Computed values

formula	space group	system	functional	result
AuAgCuIn3	C2/m	-	PBEsol	N(E) within ~0.4 eV of EF 0.324 states/eV per atom
NiAgAl3	R3m	(11-20) facet, 5.7 Å slab	LDA	vacuum work function 4.43 eV